aqueous-phase reaction of HF with Si(SiH3)2F-SiH3 (Si cluster model) that breaks the Si-Si bond, microsolvated by 3 extra waters, 1 mol/L etchant, associative route; LC-ωPBE-D3(BJ)/SMD//B3LYP-D4 (remark: this method missed its lab check; in ωB97M-V/SMD it lies below a neighboring minimum, so is no barrier from that side); activation free energy ΔG‡ from the isolated reactants to TS1 at 25 °C (H transfer with formation of the Si-F bond): 33.3 kJ/mol
methylated a-SiO2 (SiOCH model) with 2.8 Si-CH3 and 1.4 OH per nm², reaction O-H* + TiBr4 → O-TiBr3* + HBr at a full inhibitor layer of (dimethylamino)trimethylsilane (bound by SiMe3(NMe2) + H* → SiC3H9* + C2H7N; 0.7 per nm²), lateral cell area 1.45 nm², under 10 Pa of gas; transition-state theory on optB88-vdW//r2SCAN+rVV10 (remark: not checked against measurements; one patch of a glass that a learned potential made; the slab may have a lower form; with estimated vibrations); kB T² d ln k/dT for the reaction from the adsorbed state at 400 °C: 0.89 eV; log10 of the first-order rate constant for reaction of the adsorbed species, in s⁻¹, at 400 °C: 6.4; log10 of the rate constant of the reverse reaction in s⁻¹ at 400 °C: 8.1; −kB d ln k_des/d(1/T) of the gaseous product at 400 °C: 0.38 eV; log10 of the rate coefficient for desorption of the gaseous product in s⁻¹ at 400 °C: 10.8; lg of the reactive collision probability at the surface at 400 °C: -6.3
bare W(110), reaction Mo(CO)6 → Mo(CO)6* (between the inhibitors) at a full inhibitor layer of bis(dimethylamino)dimethylsilane (bound by SiMe2(NMe2)2 → SiC4H12N* + C2H6N*; 1.3 per nm²), 1.48 nm² cell; rev-vdW-DF2//r2SCAN+rVV10 (remark: not checked against measurements; the inhibitors move aside, over an unknown barrier; the top may be a constrained point on the way into the layer); apparent barrier (transition state vs. separated reactants): 0.12 eV; activation barrier relative to the adsorbed state: 0.48 eV
H-covered Si(001)-2×1, strained by +1.5% in its plane, reaction Si3H8(g) + H* → SiH3* + Si2H6(g) (exchange with a surface group; the molecule's Si atom gives one of its own H atoms to the leaving group, and takes the surface's) at a surface Si atom, cell cross-section 2.44 nm² parallel to the surface; r2SCAN+rVV10; new Si-Si bond length in the product: 2.34 Å; r(Si-H), bond formed, in the product geometry: 1.49 Å
Rh(N2) + CO dissociation channel of the isolated Rh(CO)(N2) molecule; CCSD(T)//ωB97X-D3(BJ) (remark: not checked against measurements; some of this molecule's thresholds have a large triples correction); BDE at 0 K: 2.15 eV
H interstitial at the SiO2/Si0.75Ge0.25(001) interface (Si0.75Ge0.25 strained to Si), depth 3.9 Å in Si0.75Ge0.25 (interface 2), 2-fold Si coordination for q = +1, 1-fold for q = -1; HISS (remark: one site in one model; a metastable level in HSE06; the same calculation in HSE06 missed its lab check); ε(+1/0) − E_VBM, Si0.75Ge0.25: 0.81 eV; ε(0/-1) − E_VBM, Si0.75Ge0.25: 0.68 eV
the gas-phase reaction Zr(N(CH3)2)4 + SiH3NHSiH3 → Zr(N(SiH3)2)(N(CH3)2)3 + HN(CH3)2, second reactant: a molecular model of an imide bridge; surface modeled: silicon nitride; r2SCAN-D4//ωB97X-D3(BJ) (remark: not checked against measurements); heat of reaction ΔH at 298 K: -29.8 kJ/mol
Rh (Fm-3m), Hf migration by the vacancy mechanism, on Rh's site, paired with a vacancy of Rh; PBEsol on r2SCAN geometries (remark: not checked against measurements); 3D migration barrier: 2.00 eV; peak energy of the highest impurity–vacancy exchange step, measured from the most strongly bound impurity–vacancy pair: 1.09 eV; solute–vacancy binding energy (positive = attractive): 0.16 eV
isolated Be⁰–Na⁰ atom pair, lowest-energy state found, zero impact parameter, as a function of c.m. collision energy; scalar-relativistic PBE0 (remark: not checked against measurements); minimum internuclear distance at a collision energy of 1 eV: 1.985 Å; minimum internuclear distance at a collision energy of 3 eV: 1.637 Å; minimum internuclear distance at a collision energy of 10 eV: 1.147 Å; minimum internuclear distance at a collision energy of 30 eV: 0.829 Å; minimum internuclear distance at a collision energy of 100 eV: 0.583 Å; minimum internuclear distance at a collision energy of 300 eV: 0.3883 Å
gas-phase dissociative ionization e⁻ + GeEt3Cl → GeEt3⁺ + Cl + 2 e⁻; ωB97M-V//ωB97X-D3(BJ) (remark: not checked against measurements); minimum energy thermochemically required for the reaction at 0 K: 10.56 eV
orthorhombic (Pca2_1) ZrO2(001) ferroelectric capacitor with N-terminated VN(111) electrodes at zero bias, 8 cation planes thick, rock-salt VN strained to fit the film, abrupt single-domain model, polarization counted from cubic fluorite, at the interface that the polarization points toward; r2SCAN+rVV10 (remark: not checked against measurements; the electrode is strained by up to 5.0%; an electrode reconstructed; the film reconstructed here); d(outermost film cations–first electrode plane): 1.95 Å; first-layer buckling of the electrode: 1.20 Å; area-normalized Bader charge of the adjacent half-electrode: -2.82 e/nm²; mean Bader charge on the outermost oxygen atoms of the film: -1.24 e; height of the film's outermost O atom relative to its last cation plane: 1.26 Å
the reaction cyclo[CCH(O)CH2CH2CCHCH2CH]* → CCHCH2CHCCH2CH2CHO* on Ru(0001); optB88-vdW//rev-vdW-DF2 (remark: the same calculation in rev-vdW-DF2 missed its lab check); activation energy (Ea) relative to the adsorbed reactant state: 0.48 eV
isolated Ti⁰–Ru⁰ atom pair, lowest-energy state found, with respect to the isolated atoms; scalar-relativistic LDA (remark: not checked against measurements); two-body interaction energy at 0.25 Å separation: 9953.4 eV; two-body interaction energy at 0.3 Å separation: 6614.4 eV; two-body interaction energy at 0.35 Å separation: 4421.4 eV; two-body interaction energy at 0.4 Å separation: 3077.0 eV; two-body interaction energy at 0.45 Å separation: 2210.3 eV; two-body interaction energy at 0.5 Å separation: 1623.3 eV
isolated Li⁰–Cs⁰ atom pair, spin treatment: unrestricted, state: lowest found; scalar-relativistic r2SCAN; expectation value of the S² operator with the atoms 0.35 Å apart: 2.00; expectation value of the S² operator with the atoms 0.4 Å apart: 2.00; expectation value of the S² operator with the atoms 0.45 Å apart: 0.00; expectation value of the S² operator with the atoms 0.5 Å apart: 0.19; expectation value of the S² operator with the atoms 0.6 Å apart: 2.00; expectation value of the S² operator with the atoms 0.7 Å apart: 2.01
amorphous In-Ga-Zn oxide (In:Ga:Zn = 2:1:1), O atom (neighbours Ga at 1.90 Å (which has 4 O), In at 2.11 Å (4 O), In at 2.17 Å (5 O); 2.47 Å from the defect) at an O vacancy (charge +1; the missing O was bonded to 3 In and 1 Zn; nearest metals In at 2.1 Å, Zn at 2.2 Å, In at 2.2 Å, In at 2.6 Å and Ga at 3.3 Å); DFT (r2SCAN) (remark: not checked against measurements; a learned potential made the glass; it may ionize in a larger cell; this form is never the stable one in HSE06); ¹⁷O a_iso: -89.0 MHz; smallest-magnitude principal value of the ¹⁷O hyperfine tensor: -84.0 MHz; principal ¹⁷O HFCC (middle in magnitude): -84.0 MHz; principal ¹⁷O HFCC (largest in magnitude): -99.0 MHz
W native oxide, modeled as a-WO3 with 4.1 OH/nm², reaction O-H* + SiMe2(NMe2)2 → O-SiMe2(NMe2)* + HNMe2 (with further changes of bonds; SiMe2(NMe2)2 = bis(dimethylamino)dimethylsilane), lateral cell area 1.46 nm², under 10 Pa of gas; transition-state theory on r2SCAN+rVV10 (remark: not checked against measurements; one patch of a glass that a learned potential made; other bonds change too); −kB d ln k_des/d(1/T) of the gaseous product at 250 °C: 0.39 eV; lg(A/s⁻¹), desorption of the gaseous product, T = 250 °C: 16.2; log10 of the rate coefficient for desorption of the gaseous product in s⁻¹ at 250 °C: 12.4
bcc W(110) / Mo-terminated A15 Mo3Al(001) junction, layers bottom-up, 14:4 surface cells, max. strain 2.6%, close-packed directions parallel; PBEsol + Landauer transport (remark: the same calculation in r2SCAN missed its lab check on sharp joins of pure metals; an idealized interface; may not be converged); area-specific resistance: 2.32 fΩ m²; mean electron reflection probability for incidence from the lower W: 70.3 %; R̄ (incident from the upper Mo3Al): 53.1 %; Landauer–Büttiker conductance per unit area: 0.2662 ×10¹⁵ S/m²
perovskite BaTiO3 with 1 Ba vacancy and 1 O vacancy in 8 formula units, lowest arrangement found, stress-free, space group Cm, pseudocubic axes a ≤ b ≤ c; r2SCAN+rVV10 (remark: not checked against measurements); lattice constant a: 3.949 Å; cell length b: 3.949 Å; lattice parameter c: 4.093 Å; V per formula unit: 63.83 Å³; mean interoctahedral B–X–B bond angle: 170.2 deg; maximum angular distortion of the unit cell from 90°: 0.2 deg
wz-AlN:Mg,Hf with 8.33% Mg and 8.33% Hf as percentages of all cation sites, (0001) growth plane, -2% biaxial strain, disorder represented by a single quasi-random Al40Mg4Hf4N48 supercell; HSE06 on r2SCAN+rVV10 geometries (remark: this method missed its lab check); calculated VBM–CBM gap (counting any defect levels): 3.99 eV
am-InGaZnO4, In atom (neighbours O at 2.05, 2.06, 2.15 and 2.26 Å; H at 1.87 Å; nearest metal Ga at 3.10 Å; 1.87 Å from the defect) at an O vacancy holding two H (charge +1; as two H on metals; the missing O was bonded to 2 In, 1 Ga and 1 Zn; nearest metals In at 2.1 Å, Zn at 2.2 Å, Ga at 2.3 Å, In at 2.7 Å and Zn at 3.1 Å); LAK on r2SCAN geometries (remark: a learned potential made the glass; the structure isn't a minimum in HSE06; the isotropic part lacks core polarization; this form is never the stable one in HSE06); ¹¹⁵In isotropic hyperfine coupling constant: 76.6 MHz; ¹¹⁵In A-tensor principal value (smallest by absolute value): 70.4 MHz; middle eigenvalue of the In-115 hyperfine matrix (ordered by magnitude): 70.6 MHz; A_max(¹¹⁵In) (hyperfine principal value of largest magnitude): 88.7 MHz
a free-standing (101) film of 8 cation layers cut from tetragonal (P42/nmc) Hf0.5Zr0.5O2, indexed on a 3.6 × 3.6 × 5.2 Å cell, Hf and Zr in alternate planes, with 4 × (O replaced by 2 F) on each face per 45 Å² cell; PBEsol on r2SCAN+rVV10 geometries (remark: not checked against measurements); relative energy of the parent bulk polymorph, referenced to bulk monoclinic P21/c: 106.6 meV per cation
HfF4(100) with an extra HfF4 formula unit, reaction Hf(hfac)3* + F* + Hhfac(g) → Hf(hfac)4* + HF(g) at the added Hf atom (originally bonded to 6 F), simulation cell with a 1.52 nm² cross-section parallel to the surface; ωB97M-V//r2SCAN+rVV10 (remark: not checked against measurements; a state may be metastable; crowded by its periodic images); reaction energy for uptake of the ligand: 0.30 eV
Mo8O23 (P2/c); r2SCAN+rVV10//rev-vdW-DF2 (remark: not checked against measurements; its phonons are doubtful); Gibbs formation energy at 200 °C under 1 bar O2, from solid Mo, harmonic phonons: -1.779 eV per atom; Gibbs formation energy at 300 °C under 1 bar O2, from solid Mo, harmonic phonons: -1.714 eV per atom; Gibbs formation energy at 400 °C under 1 bar O2, from solid Mo, harmonic phonons: -1.650 eV per atom
transition state of the gas-phase reaction Ru(C2H5)Cp(CO)2 + SiCl(OSiH3)3 → RuCpCl(CO)2 + Si(OSiH3)3(CH2CH3), singlet path, step 1 of 2; second reactant: a molecular model of a chloride; surface modeled: silica; ωB97X-D3(BJ); Si-C bond distance (bond that forms during the reaction): 2.23 Å; Mayer bond order (MBO) of the Si–C bond created during the reaction: 0.52